Calculated properties

CaFeO(AsO4) [P212121, No. 19]
functional: r2SCAN+U shifted to the HSE06 gap
onset of direct absorption at 1 per μm: 3.46 eV
theoretical onset above band gap: 0.09 eV
onset of direct absorption at 10 per μm: 3.73 eV
direct absorption at 589 nm: 0.00 per μm
efficiency of an ideal solar cell 0.5 μm thick by direct absorption: 1.3 %

CaZn2WN4 [Pmn21]
functional: r2SCAN shifted to the HSE06 gap
onset of direct absorption at 1 per μm: 4.00 eV
theoretical onset above band gap: 0.53 eV
onset of direct absorption at 10 per μm: 4.07 eV
direct absorption at 589 nm: 0.00 per μm
efficiency of an ideal solar cell 0.5 μm thick by direct absorption: 0.0 %

NaBa2LaF8 [I-4m2]
functional: r2SCAN shifted to the HSE06 gap
onset of direct absorption at 1 per μm: 8.96 eV
theoretical onset above band gap: 0.18 eV
onset of direct absorption at 10 per μm: 9.08 eV
direct absorption at 589 nm: 0.00 per μm
efficiency of an ideal solar cell 0.5 μm thick by direct absorption: 0.0 %

Na3H2F [C2/c, No. 15]
functional: r2SCAN shifted to the HSE06 gap
onset of direct absorption at 1 per μm: 5.84 eV
theoretical onset above band gap: 0.63 eV
onset of direct absorption at 10 per μm: 6.06 eV
direct absorption at 589 nm: 0.00 per μm
efficiency of an ideal solar cell 0.5 μm thick by direct absorption: 0.0 %

Rb2KEuF6 [P21/c, No. 14]
functional: r2SCAN shifted to the HSE06 gap
onset of direct absorption at 1 per μm: 7.29 eV
theoretical onset above band gap: 1.98 eV
onset of direct absorption at 10 per μm: 8.34 eV
direct absorption at 589 nm: 0.00 per μm
efficiency of an ideal solar cell 0.5 μm thick by direct absorption: 0.0 %

C12H24CoN18O10 [P-1, No. 2]
functional: r2SCAN+rVV10 shifted to the HSE06 gap
onset of direct absorption at 1 per μm: 3.82 eV
theoretical onset above band gap: 0.15 eV
onset of direct absorption at 10 per μm: 5.37 eV
direct absorption at 589 nm: 0.00 per μm
efficiency of an ideal solar cell 0.5 μm thick by direct absorption: 0.3 %

Cr(BF4)Cl [C2/m, No. 12]
functional: r2SCAN+U+rVV10 shifted to the HSE06 gap
onset of direct absorption at 1 per μm: 4.40 eV
theoretical onset above band gap: 0.03 eV
onset of direct absorption at 10 per μm: 7.00 eV
direct absorption at 589 nm: 0.00 per μm
efficiency of an ideal solar cell 0.5 μm thick by direct absorption: 0.0 %

C18H12F4I2N2 [P-1, No. 2]
functional: r2SCAN+rVV10 shifted to the HSE06 gap
onset of direct absorption at 1 per μm: 4.51 eV
theoretical onset above band gap: 0.22 eV
onset of direct absorption at 10 per μm: 4.73 eV
direct absorption at 589 nm: 0.00 per μm
efficiency of an ideal solar cell 0.5 μm thick by direct absorption: 0.0 %

NaCrPuO6 [P21/c, No. 14]
functional: r2SCAN shifted to the HSE06 gap
onset of direct absorption at 1 per μm: 2.99 eV
theoretical onset above band gap: 0.02 eV
onset of direct absorption at 10 per μm: 3.05 eV
direct absorption at 589 nm: 0.00 per μm
efficiency of an ideal solar cell 0.5 μm thick by direct absorption: 4.2 %

NaLaCdCl6 [P-31c, No. 163]
functional: r2SCAN+rVV10 shifted to the HSE06 gap
onset of direct absorption at 1 per μm: 5.78 eV
theoretical onset above band gap: 0.06 eV
onset of direct absorption at 10 per μm: 5.94 eV
direct absorption at 589 nm: 0.00 per μm
efficiency of an ideal solar cell 0.5 μm thick by direct absorption: 0.0 %

double perovskite Pr2CoTiO6
functional: r2SCAN+U shifted to the HSE06 gap
remark: 4f levels left out
onset of direct absorption at 1 per μm: 3.96 eV
theoretical onset above band gap: 0.19 eV
onset of direct absorption at 10 per μm: 4.27 eV
direct absorption at 589 nm: 0.00 per μm
efficiency of an ideal solar cell 0.5 μm thick by direct absorption: 0.0 %

RaCrP2O7 [P-1]
functional: r2SCAN+U shifted to the HSE06 gap
onset of direct absorption at 1 per μm: 4.78 eV
theoretical onset above band gap: 0.09 eV
onset of direct absorption at 10 per μm: 7.68 eV
direct absorption at 589 nm: 0.00 per μm
efficiency of an ideal solar cell 0.5 μm thick by direct absorption: 0.0 %

K6MgS4 [P63mc, No. 186]
functional: r2SCAN+rVV10 shifted to the HSE06 gap
onset of direct absorption at 1 per μm: 3.44 eV
theoretical onset above band gap: 0.07 eV
onset of direct absorption at 10 per μm: 4.02 eV
direct absorption at 589 nm: 0.00 per μm
efficiency of an ideal solar cell 0.5 μm thick by direct absorption: 1.5 %

Na3Ga2RhO6 [C2/m, No. 12]
functional: r2SCAN shifted to the HSE06 gap
onset of direct absorption at 1 per μm: 4.47 eV
theoretical onset above band gap: 0.21 eV
onset of direct absorption at 10 per μm: 4.59 eV
direct absorption at 589 nm: 0.00 per μm
efficiency of an ideal solar cell 0.5 μm thick by direct absorption: 0.0 %

Pb2B2O5 [P1, No. 1]
functional: r2SCAN shifted to the HSE06 gap
onset of direct absorption at 1 per μm: 4.05 eV
theoretical onset above band gap: 0.29 eV
onset of direct absorption at 10 per μm: 4.70 eV
direct absorption at 589 nm: 0.00 per μm
efficiency of an ideal solar cell 0.5 μm thick by direct absorption: 0.0 %

SrMn2F6 [P-31m, No. 162]
functional: r2SCAN+U shifted to the HSE06 gap
onset of direct absorption at 1 per μm: 5.99 eV
theoretical onset above band gap: 1.33 eV
onset of direct absorption at 10 per μm: 8.65 eV
direct absorption at 589 nm: 0.00 per μm
efficiency of an ideal solar cell 0.5 μm thick by direct absorption: 0.0 %